Calculated properties

crystal; space group; theory; result
FeCuGa2; #225; DFT-r2SCAN; "ρ_calc 8.37 g/cm^3; signed distance to the hull of all other phases (positive above) 120 meV atom⁻¹; cohesive energy per atom 3.56 eV atom⁻¹; N(E_F) 0.28 per eV per atom"
GeSi4C5; #4; DFT-r2SCAN; "ρ_calc 3.83 g/cm^3; signed distance to the hull of all other phases (positive above) 82 meV atom⁻¹; cohesive energy per atom 6.22 eV atom⁻¹"
SrAcAlTiO6; P42/mmc; DFT-r2SCAN; "ρ_calc 6.90 g/cm^3; signed distance to the hull of all other phases (positive above) -5 meV atom⁻¹; cohesive energy per atom 6.59 eV atom⁻¹"
TcZn3In8Sn4P16; #115; DFT-r2SCAN; "ρ_calc 4.69 g/cm^3; signed distance to the hull of all other phases (positive above) 80 meV atom⁻¹; cohesive energy per atom 3.30 eV atom⁻¹; N(E_F) 0.21 per eV per atom"